Simulation summary

PBEsol run on intermetallic AgPtCuAl5 (P4mm), uniaxial strain ε = -1.5% along [001] finished: density of states within about 0.2 eV of the Fermi energy = 0.303 states/eV per atom, E_strained − E_unstrained = 1.226 meV/atom, σ (uniaxial, tension positive) = -1.512 GPa
LDA run on NiRhF6 (R-3), on the lattice of GeRhF6 finished: magnetization M = 0.37 μB/atom
Stillinger-Weber (force field) run on Cd2Zn8Se3STe6 (Pm) finished: Voigt–Reuss–Hill shear modulus = 26.28 GPa, VRH-averaged elastic modulus E = 69.56 GPa, νH = 0.323, aggregate compressional wave velocity VP = 4.256 km/s, isotropic aggregate VS = 2.175 km/s, θD^el = 242.9 K
PBEsol run on LiTaRuSi (lithium tantalum ruthenium silicide) (F-43m) finished: volume per atom = 13.4 Å^3/atom
r2SCAN run on K5HF4 (R-3m) finished: density ρ = 2.339 g/cm^3, mean nearest-neighbour distance = 2.676 Å, lattice parameter a = 3.797 Å, c = 46.49 Å, ⟨dNN⟩ (K site, 6-fold coordination) = 2.685 Å
PBEsol run on Ca2Sn4BiSb3 (calcium tin bismuth antimonide) (Pm) finished: shortest Bi–neighbor distance in the first coordination shell = 3.221 Å, first-shell Bi bond distance (max.) = 3.764 Å
HSE06+D3(BJ) run on C4H6 (C2/m) finished: me* = 0.66 mₑ
HSE06 run on CoTi2Si2 (cobalt titanium silicide) (C2/m) (remark: doubtful: it includes the strain energy of another functional's geometry) finished: E_form = -0.71 eV per atom